Simulation summary

compound  case  functional  remark  result
CH2C(CH2)NCHCH adsorbed on the NiSi (010) facet terminated by nickel and silicon (b axis shortest, c axis longest)  -  rev-vdW-DF2  -  net adsorbate charge (Bader partitioning of the electron density) -1.93 e; work-function difference between the surface with and without the adsorbate, one adsorbate per 1.16 nm² -0.79 eV; highest harmonic wavenumber of the adsorbate 3139 1/cm
H2Se/Ir(111), clean surface  undissociated, 0.98 molecules/nm²  r²SCAN+rVV10  at best metastable, as a reacted form is lower in r2SCAN+rVV10  Bader net charge on the adsorbed molecule or its fragments 0.29 e; adsorption-induced work function change -0.87 eV
CH2C(CH2)CH2O on Ru(0001)  -  rev-vdW-DF2  -  net adsorbate charge (Bader partitioning of the electron density) -0.92 e; work-function difference between the surface with and without the adsorbate, one adsorbate per 1.02 nm² -0.88 eV; highest harmonic wavenumber of the adsorbate 2953 1/cm
iPrOH adsorbed on Si(100)-(2×1), with one NH2 and one H on each dimer, and every NH2 on the same side of the row  undissociated, 0.85 molecules/nm²  r²SCAN+rVV10  -  Bader net charge on the adsorbed molecule or its fragments -0.04 e; VL shift upon adsorption 0.18 eV
RhCp(CO)2 adsorbed on Rh(111) precovered with 3.8 NH per nm²  1.57 nm² cell  rev-vdW-DF2  -  net adsorbate charge (Bader partitioning of the electron density) -0.25 e; work function change upon adsorption, ΔΦ -0.07 eV; highest harmonic wavenumber of the adsorbate 3160 1/cm
Pt(MeCp)Me3 adsorbed on β-Si3N4(0001) with 6.0 F and 6.0 NH per nm²  undissociated, 0.67 molecules/nm²  r²SCAN+rVV10  -  Bader net charge on the adsorbed molecule or its fragments 0.04 e; VL shift upon adsorption -0.15 eV
NH2 on amorphous SiO2 bearing 2.1 nm⁻² –OSi(CH3)3 and 2.1 nm⁻² OH  undissociated, 0.69 molecules/nm²  r²SCAN+rVV10  distant slab atoms move, so it may depend on the cell's size; one small patch, and a learned potential made the glass; the surface is metastable, as it has a lower form; at best metastable, as a reacted form is lower in r2SCAN+rVV10  Bader net charge on the adsorbed molecule or its fragments 0.03 e; VL shift upon adsorption -0.20 eV; unsigned net spin moment of the adsorbate by Hirshfeld population analysis 0.93 μB
H adatom on the Mo(321) surface with an initial H areal density of 13.5 nm⁻²  slab area 1.11 × 10⁻¹⁴ cm² per cell  rev-vdW-DF2  -  net adsorbate charge (Bader partitioning of the electron density) -0.41 e; work function change upon adsorption, ΔΦ -0.02 eV; highest harmonic wavenumber of the adsorbate 1204 1/cm
HCOO on Pt(111)  -  rev-vdW-DF2  -  net adsorbate charge (Bader partitioning of the electron density) -0.42 e; work-function difference between the surface with and without the adsorbate, one adsorbate per 1.29 nm² -0.36 eV; highest harmonic wavenumber of the adsorbate 2950 1/cm
SiClF adsorbed on Si-terminated CoSi2(111)  -  rev-vdW-DF2  -  net adsorbate charge (Bader partitioning of the electron density) 0.05 e; work-function difference between the surface with and without the adsorbate, one adsorbate per 1.12 nm² 0.14 eV; highest harmonic wavenumber of the adsorbate 827 1/cm
Si(nPr)Cl3 adsorbed on bare θ-TaN(0001), ending in Ta  undissociated, 1.12 molecules/nm²  r²SCAN+rVV10  the surface is metastable, as it has a lower form; at best metastable, as a reacted form is lower in r2SCAN+rVV10  Bader net charge on the adsorbed molecule or its fragments -0.20 e; adsorption-induced work function change -1.19 eV
surface-bound SiHCH3 on silicon-terminated NiSi2(111)  -  rev-vdW-DF2  -  net adsorbate charge (Bader partitioning of the electron density) 0.24 e; work-function difference between the surface with and without the adsorbate, one adsorbate per 1.15 nm² -0.32 eV; highest harmonic wavenumber of the adsorbate 3029 1/cm